{"formula": "PaCe₂Rb₃S₆", "sg": "C2/m", "xc": "r2SCAN+rVV10", "number of electrons in occupied 5f states per Pa atom": 1.9, "protactinium 5f band centre (filled states only, Fermi level at zero) [eV]": -1.44, "number of electrons in occupied 3p states per S atom": 4.8, "sulfur 3p band centre (filled states only, Fermi level at zero) [eV]": -4.12}
{"formula": "Bi₃Pd₁₂Ni", "sg": "P4/mmm", "xc": "r2SCAN meta-GGA", "number of electrons in occupied 3d states per Ni atom": 8.6, "nickel 3d band centre (filled states only, Fermi level at zero) [eV]": -2.23, "number of electrons in occupied 4d states per Pd atom": 9.4, "palladium 4d band centre (filled states only, Fermi level at zero) [eV]": -2.73, "number of electrons in occupied 6s states per Bi atom": 1.7, "bismuth 6s band centre (filled states only, Fermi level at zero) [eV]": -11.36}
{"formula": "RhMoP", "sg": "P6̄2m", "xc": "r2SCAN meta-GGA", "number of electrons in occupied 4d states per Mo atom": 5.4, "molybdenum 4d band centre (filled states only, Fermi level at zero) [eV]": -2.70, "number of electrons in occupied 4d states per Rh atom": 8.1, "rhodium 4d band centre (filled states only, Fermi level at zero) [eV]": -3.80, "number of electrons in occupied 3p states per P atom": 3.4, "phosphorus 3p band centre (filled states only, Fermi level at zero) [eV]": -5.63}
{"formula": "Pd₂GeSi", "sg": "Pmn2₁", "xc": "r2SCAN meta-GGA", "number of electrons in occupied 3p states per Si atom": 2.6, "silicon 3p band centre (filled states only, Fermi level at zero) [eV]": -4.33}
{"formula": "In₂SrBa₆", "sg": "C2/m", "xc": "r2SCAN meta-GGA", "number of electrons in occupied 5p states per Ba atom": 6.0, "barium 5p band centre (filled states only, Fermi level at zero) [eV]": -14.51, "number of electrons in occupied 5s states per In atom": 1.7, "indium 5s band centre (filled states only, Fermi level at zero) [eV]": -4.94, "number of electrons in occupied 5p states per In atom": 3.2, "indium 5p band centre (filled states only, Fermi level at zero) [eV]": -0.86}
{"formula": "PtRuBa₂P", "sg": "P4/nmm", "xc": "r2SCAN+rVV10", "number of electrons in occupied 3p states per P atom": 3.8, "phosphorus 3p band centre (filled states only, Fermi level at zero) [eV]": -4.30}
{"formula": "IrCuSrO₆", "sg": "C2", "xc": "r2SCAN meta-GGA", "number of electrons in occupied 3d states per Cu atom": 9.0, "occupied Cu 3d band center relative to the valence band maximum [eV]": -3.09, "number of electrons in occupied 5d states per Ir atom": 5.8, "occupied Ir 5d band center relative to the valence band maximum [eV]": -5.73, "number of electrons in occupied 2p states per O atom": 4.9, "occupied O 2p band center relative to the valence band maximum [eV]": -3.15}
{"formula": "CoGeSe", "sg": "P21", "xc": "r2SCAN meta-GGA", "number of electrons in occupied 4p states per Se atom": 4.3, "occupied Se 4p band center relative to the valence band maximum [eV]": -4.13}